AlCpCl2* → AlCpCl* + Cl* on the Al/Ru-terminated RuAl(110) surface | RPBE//rev-vdW-DF2 (remark: this method puts whole depositions too far uphill; an adsorbate's ring lies on the surface, and has nearly left its metal) | reaction energy for separately adsorbed reactants and products 0.25 eV
elementary reaction WOCl4* → WCl4* + O* on Si-terminated WSi2(112) (tetragonal phase) at a preadsorbed Si coverage of 14.5 nm⁻², periodic surface cell of 1.24 square nanometres | optB88-vdW//rev-vdW-DF2 (remark: this method puts whole depositions too far uphill; the surface itself rearranges; the layer rearranges into a lower form than its reference; an adsorbed state may be short-lived; the search may have missed a lower arrangement of the layer) | reaction energy for separately adsorbed reactants and products -1.37 eV
reaction Cu(P(CH3)3)(Cp)* → Cu(Cp)* + P(CH3)3* on Al/Cu-terminated η2-CuAl(001) (axes b < c < a) | r²SCAN+rVV10//rev-vdW-DF2 (remark: this method puts whole depositions too far uphill) | reaction energy for separately adsorbed reactants and products -0.66 eV
(0001) surface of β-Si3N4 terminated by Cl (6.0 nm⁻²) and NH (6.0 nm⁻²), etch step (*N)2(*NH)SiCl + H2O(g) → (*N)2SiCl(OH)···*NH2 (H2O adding across the Si-N back bond (to *NH)), lateral cell size: 1.50 nm² | HSE06-D3(BJ)//r²SCAN+rVV10 (remark: not checked against measurements; other bonds change too; the product isn't quite the equation's) | reaction energy ΔEr (product relative to isolated reactants) 0.08 eV
bare monoclinic ZrO2(-111), reaction TiCl3* → TiCl2* + Cl* (further dissociation; following TiCl4 → TiCl3* + Cl*; the grafted Ti is bonded to two O of the surface), 1.33 nm² cell | ωB97M-V//r²SCAN+rVV10 (remark: not checked against measurements) | ΔrE -0.16 eV
the reaction NH3* → NH2* + H* on Ru(10-15) precovered with 1.8 (EtCp) per nm², 1.69 nm² cell | RPBE//rev-vdW-DF2 (remark: not checked against measurements) | reaction energy for separately adsorbed reactants and products -0.80 eV
decomposition of NiCl2* to NiCl* + Cl* over Al/Ni-terminated NiAl(110) in the presence of coadsorbed C2H5 (5.3 nm⁻²), periodic surface cell of 0.94 square nanometres | optB88-vdW//rev-vdW-DF2 (remark: this method puts whole depositions too far uphill; the layer rearranges into a lower form than its reference; an adsorbed state may be short-lived; the layer has a lower arrangement that the search missed) | reaction energy for separately adsorbed reactants and products -0.80 eV
elementary step Ir(CH2CHCH2)2(CH2CHCH)* + * → Ir(CH2CHCH2)2* + CH2CHCH* on Ir(100) | RPBE//rev-vdW-DF2 (remark: this method puts whole depositions too far uphill) | reaction energy for separately adsorbed reactants and products -0.70 eV
the reaction AlH(CH3)2* → AlH(CH3)* + CH3* on Al-terminated γ-TiAl(110) precovered with 17.5 Al per nm², 1.37 nm² cell | rev-vdW-DF2 (remark: this method puts whole depositions too far uphill; an adsorbed state may be short-lived) | reaction energy for separately adsorbed reactants and products 0.09 eV
the reaction Si3H8* + F* → SiH3SiH2SiH2* + HF* on Si-terminated hexagonal MoSi2(10-11) | r²SCAN+rVV10//rev-vdW-DF2 (remark: not checked against measurements; a bond is so stretched that an adsorbate may be little more than its pieces) | reaction energy for separately adsorbed reactants and products 0.15 eV
GaF3(01-12) at its fivefold site, ligand transfer F* + SiCl4 → Cl* + SiFCl3, which hands Cl to a top Ga atom (originally bonded to 5 F; already with 1 Cl in place of as many F), in-plane supercell area: 2.01 nm2 | rev-vdW-DF2//r²SCAN+rVV10 (remark: not checked against measurements; other bonds change too; the ligand ends on another atom) | ΔE_rxn (separated reactants → separated products) -0.88 eV | E_des(product) 0.05 eV
amorphous sp²-bonded BN, reaction B-N + HCl → B-Cl + H-N of one molecule with one B-N bond, at one 1.45 Å bond picked for a low transition state, with the attacked B bonded to 3 N, and the leaving N to 3 B at angles of 112° and 115° to the bond | rev-vdW-DF2 on r²SCAN+rVV10 geometries (remark: the same calculation in r2SCAN+rVV10 missed its lab check on reaction energies; the glass is a bond-switching model; the molecule falls apart with next to no barrier; the attacked bond doesn't fully break) | ΔEr with respect to the isolated gas molecule and the empty glass host (exothermic if < 0) -0.98 eV
reaction Si3H8* → SiH3SiH2* + SiH3* on Ni/Si-terminated NiSi(111) precovered with 6.9 Cl per nm², periodic surface cell of 1.16 square nanometres | optB88-vdW//rev-vdW-DF2 (remark: not checked against measurements; an adsorbed state may be short-lived) | reaction energy for separately adsorbed reactants and products -0.55 eV
amorphous-phase CaMgSi2O6, reaction Ca-O + H2 → Ca-H + H-O of one molecule with one Ca-O bond, at one 2.45 Å bond picked for a low product, with the attacked Ca bonded to 5 O, and the leaving O to 1 Si, 1 Mg and 1 Ca at angles of 98° and 137° to the bond | r²SCAN on r²SCAN+rVV10 geometries (remark: the same calculation in r2SCAN+rVV10 missed its lab check on reaction energies; a learned potential made the glass; other bonds change too; the search is unsure in glasses with a metal) | ΔEr with respect to the isolated gas molecule and the empty glass host (exothermic if < 0) 0.83 eV
otherwise hydrogen-covered germanium (001)-(2×1) surface, reaction I* + H* → HI(g) (recombinative desorption) at facing atoms of two dimer rows (Ge-I and Sn-H), 2.56 nm² simulation cell | HSE06-D3(BJ)//r²SCAN+rVV10 (remark: not checked against measurements) | ΔE(ads. products), pre-desorption reaction energy 2.14 eV
SiH2Cl2* → SiH2Cl* + Cl* on Si-terminated NbSi2(10-12) with 9.1 Cl nm⁻² preadsorbed, periodic surface cell of 1.53 square nanometres | RPBE//rev-vdW-DF2 (remark: not checked against measurements; the surface itself rearranges; the layer rearranges into a lower form than its reference; an adsorbed state may be short-lived; it may split as it lands; the layer rearranges into a higher form than its reference, and a lower one may exist; the layer has a lower arrangement that the search missed; the search may have missed a lower arrangement of the layer; may include a further rebuilding of the surface) | reaction energy for separately adsorbed reactants and products 0.75 eV
SiH2CH3–H bond-breaking step SiH3CH3* → SiH2CH3* + H* on Si-terminated CoSi2(111) with 0.7 iPr-dad nm⁻² preadsorbed, 1.49 nm² cell, iPr-dad: 1,4-diisopropyl-1,4-diazabutadiene | optB88-vdW//rev-vdW-DF2 (remark: not checked against measurements) | reaction energy for separately adsorbed reactants and products -0.72 eV
step SiCH3* + H* → CH4* + Si* on the (111) facet of Pt | r²SCAN+rVV10//rev-vdW-DF2 (remark: not checked against measurements) | reaction energy for separately adsorbed reactants and products 1.05 eV
α-cristobalite SiO2(101) with a single-silanol density of 4.9 nm⁻², reaction O-Mg(C5H5)* + N2H4 → O-Mg(NHNH2)* + CpH (co-reactant's ligand exchange; following O-H* + MgCp2 → O-Mg(C5H5)* + CpH; the grafted Mg is bonded to one O and one OH of the surface), computational cell spanning 1.63 nm^2 | HSE06-D3(BJ)//r²SCAN+rVV10 (remark: not checked against measurements; other bonds change too) | ΔE_rxn (separated reactants → separated products) 0.27 eV | reaction energy ΔEr before product desorption, referenced to the separated reactants -0.48 eV | ΔE_des (gaseous product) 0.75 eV
reaction Hf(CH3O)(MeCp)2(NH)* → Hf(MeCp)2(NH)* + CH3O* on Hf/N-terminated HfN(100) | optB88-vdW//rev-vdW-DF2 (remark: this method puts whole depositions too far uphill; an adsorbate's ring lies on the surface, and has nearly left its metal) | reaction energy for separately adsorbed reactants and products -0.26 eV
reaction MoO(acac)2(OH)* + H* → MoO(acac)2* + H2O* on Mo(111), acac: acetylacetonate | rev-vdW-DF2 (remark: this method puts whole depositions too far uphill; close to its periodic image, so may depend on the cell's size) | reaction energy for separately adsorbed reactants and products 1.15 eV
Ta(CH3O)2(NH2)(ads) → Ta(CH3O)2(ads) + NH2(ads) on ε-TaN(10-11) (N termination) | r²SCAN+rVV10//rev-vdW-DF2 (remark: this method puts whole depositions too far uphill) | reaction energy for separately adsorbed reactants and products -0.47 eV
elementary step CoCl2* → CoCl* + Cl* on CoSi(100) (Co/Si termination, I precoverage 5.1 nm⁻²), periodic surface cell of 1.17 square nanometres | optB88-vdW//rev-vdW-DF2 (remark: this method puts whole depositions too far uphill; the layer rearranges into a higher form than its reference, and a lower one may exist; the search may have missed a lower arrangement of the layer) | reaction energy for separately adsorbed reactants and products -0.07 eV
bare InAs(110), etch step (*As)(*AsH)(*F)InF2 → the surface without it + InF3(g) (InF3 leaving; once the site has reacted with 3 HF), 1.57 nm² cell | HSE06-D3(BJ)//r²SCAN+rVV10 (remark: not checked against measurements) | reaction energy with the separated products as the final state 2.54 eV | E_des(product) 2.35 eV
dissociation of adsorbed cyclo[C(CH2)CCCHCH] into adsorbed cyclo[C(CH)CCCHCH] and adsorbed H on the Al-terminated D023 ZrAl3(110) slab | rev-vdW-DF2 (remark: not checked against measurements) | reaction energy for separately adsorbed reactants and products 0.18 eV
BH3* + Cl* → BH2* + HCl* on Rh(211) predosed to 5.6 Cl per nm², periodic surface cell of 1.07 square nanometres | r²SCAN+rVV10//rev-vdW-DF2 (remark: not checked against measurements; the slab's lower magnetic state isn't used) | reaction energy for separately adsorbed reactants and products 0.21 eV
clean NiO(100), etch step *Ni + *OH + HF(g) → *Ni-F + H2O(g) (HF turning OH into H2O; once the site has reacted with 1 HF), in-plane supercell area: 1.38 nm2 | RPBE//r²SCAN+rVV10 (remark: not checked against measurements; no Hubbard U; other bonds change too) | lowest reaction energy found among the sites, separated reactants to separated products -0.06 eV
adsorbate-free Co(0001), reaction OMe* → O* + CH3* (ligand's decomposition on a metal; following MeOH → OMe* + H), 0.84 nm² simulation cell | RPBE//r²SCAN+rVV10 (remark: not checked against measurements) | ΔrE -0.11 eV
reaction Ni(iPr-dad)* → Ni* + iPr-dad* on Al-terminated Ni2Al3(10-11), iPr-dad: 1,4-diisopropyl-1,4-diazabutadiene | optB88-vdW//rev-vdW-DF2 (remark: this method puts whole depositions too far uphill; the surface itself rearranges) | reaction energy for separately adsorbed reactants and products -0.18 eV
the reaction HI* → H* + I* on Ni-terminated δ-Ni2Si(100) (axes b < a < c) precovered with 6.7 I per nm², 1.05 nm² cell | optB88-vdW//rev-vdW-DF2 (remark: not checked against measurements) | reaction energy for separately adsorbed reactants and products -0.53 eV
hydrogenated amorphous silicon, with 10% H (modelled as H12Si108), reaction Si-H + CH3OH → Si-OCH3 + H2 of one molecule with one Si-H bond, lowest found in a search over such bonds | r²SCAN+rVV10 (remark: this method missed its lab check on reaction energies; a learned potential made the glass; some cells of the glass have a lower form) | ΔEr (free gas + empty glass → reacted glass + free gaseous byproduct, < 0 if favorable) -0.81 eV
fluorine-passivated wurtzite ZnO(10-10) with 11.9 fluorine atoms per nm², ligand transfer F* + BI3 → I* + BFI2, which hands I to a top Zn atom (originally bonded to 4 F and 1 O), in-plane supercell area: 1.34 nm2 | rev-vdW-DF2//r²SCAN+rVV10 (remark: not checked against measurements; the product has a lower form; the surface is metastable, as it has a lower form) | ΔE_rxn (separated reactants → separated products) -0.66 eV | E_des(product) 0.59 eV